First-principles data

At the GGA-PBEsol level, a neutral Vac_{O} center (site 4 of 5) in Ca2VMnO7 in Cm (33-atom supercell, referenced to the pure elements) shows a formation energy E_f of 2.55 eV.
At the BEEF-vdW level, a neutral V_{Au} center (next to 8 Au and 4 Cu) in Au5Ag2Cu in C2/m (32-atom supercell, referenced to the pure elements) (remark: doubtful: it includes the strain energy of another functional's geometry) shows a formation energy E_f of 0.15 eV.
According to OFR2, a neutral Fe-on-Si antisite in ZrFe2Si in Fm-3m (32-atom cell, from the pure elements) (remark: doubtful: it includes the strain energy of another functional's geometry) has a formation energy E_f of 2.53 eV.
According to HSE06 hybrid DFT, a neutral V_{Si} center (site 5 of 6) in SnSi3C2Ge2 in Pm (32-atom supercell, referenced to the pure elements) (remark: doubtful: it includes the strain energy of another functional's geometry) has a formation energy E_f of 3.10 eV.
At the HSE06 hybrid DFT level, a neutral O_{i} center in SrNbO3 in I4/mcm (30-atom supercell, referenced to the pure elements) (remark: doubtful: it includes the strain energy of another functional's geometry) shows a formation energy E_f of -2.57 eV.
According to BLYP, a neutral Co_{Nb} center in double perovskite Sr2CoNbO6 in Fm-3m (40-atom supercell, referenced to the pure elements) (remark: doubtful: it includes the strain energy of another functional's geometry) has a formation energy E_f of 7.58 eV.
According to r2SCAN meta-GGA, a neutral O vacancy in Sr2OPo in P4/nmm (32-atom cell, from the pure elements) has a formation energy E_f of 6.53 eV.
At the GGA-PBEsol level, a neutral S_{Si} center in Li2RaSiS4 in I-42m (32-atom supercell, referenced to the pure elements) shows a formation energy E_f of 4.53 eV.
According to HSE06 hybrid DFT, a neutral V_{Si} center (site 1 of 7) in TaTi7Si7Ge in Pm (32-atom supercell, referenced to the pure elements) (remark: doubtful: it includes the strain energy of another functional's geometry) has a formation energy E_f of 2.05 eV.
At the SevenNet-l3i5 (machine-learned potential) level, a neutral V_{Ge} center (next to 3 Co and 7 Ni) in CoNiGe in Pmc2_1 (24-atom supercell, referenced to the pure elements) shows a formation energy E_f of 2.18 eV.
At the r2SCAN meta-GGA level, a neutral V_{Bi} center in Sr5Si2Bi in I4/mcm (32-atom supercell, referenced to the pure elements) shows a formation energy E_f of 3.57 eV.
According to GGA-PBEsol, a neutral Pb_{S} center (site 1 of 3) in Pb8S7Se in Cmmm (32-atom supercell, referenced to the pure elements) has a formation energy E_f of 3.05 eV.
According to WC, a neutral Mg-on-Zn antisite (site 1 of 3) in MgZn3SSe3 in Cm (32-atom cell, from the pure elements) (remark: doubtful: it includes the strain energy of another functional's geometry) has a formation energy E_f of -1.29 eV.
According to MS-B86bl, a neutral V_{Ti} center (next to 1 Al, 12 Mn and 3 Ti) in Ti3Mn8Al in P3m1 (36-atom supercell, referenced to the pure elements) (remark: doubtful: it includes the strain energy of another functional's geometry) has a formation energy E_f of 4.24 eV.
According to MACE-MPA-0 (machine-learned potential), a neutral O interstitial in TaRh in P4/nmm (32-atom cell, Rh-rich) has a formation energy E_f of -1.75 eV.
According to HSE06 hybrid DFT, a neutral Pd_{Bi} center (11-fold site) in Pd5Bi2 in P-1 (28-atom supercell, Bi-rich conditions) (remark: doubtful: it includes the strain energy of another functional's geometry) has a formation energy E_f of 2.05 eV.
According to HSE06 hybrid DFT, a neutral Si_{C} center in SnSi4CGe4 in I-4m2 (50-atom supercell, referenced to the pure elements) (remark: doubtful: it includes the strain energy of another functional's geometry) has a formation energy E_f of -2.95 eV.
At the r2SCAN meta-GGA level, a neutral Eu-on-Zn antisite in EuZn in P4/mmm (32-atom cell, Zn-rich) shows a formation energy E_f of 1.81 eV.
According to DFT-LDA, a neutral V_{H} center in KH2N in P2_12_12 (32-atom supercell, referenced to the pure elements) (remark: doubtful: it includes the strain energy of another functional's geometry) has a formation energy E_f of 2.84 eV.
At the mBEEF level, a neutral Pt_{Ge} center (site 1 of 4) in Pt4Ni4Ge5Si3 in Cm (32-atom supercell, referenced to the pure elements) (remark: doubtful: it includes the strain energy of another functional's geometry) shows a formation energy E_f of 0.87 eV.
At the vdW-DF3-opt2 level, a neutral V_{B} center in Pd6Ag2B in Fm-3m (36-atom supercell, referenced to the pure elements) (remark: doubtful: it includes the strain energy of another functional's geometry) shows a formation energy E_f of 1.38 eV.
According to r²SCAN+SOC, a neutral Se_{Te} center in In5Te2SeS2 in C2/m (30-atom supercell, referenced to the pure elements) has a formation energy E_f of -0.44 eV.
At the SevenNet-l3i5 (machine-learned potential) level, a neutral V_{Sn} center in Sc6Sn2O in Fm-3m (36-atom supercell, referenced to the pure elements) shows a formation energy E_f of 3.10 eV.
At the r²SCAN+D3(BJ)+SOC level, a neutral V_{B} center (4-fold site) in IrB3 in P6_3/mmc (32-atom supercell, Ir-rich conditions) shows a formation energy E_f of 0.45 eV.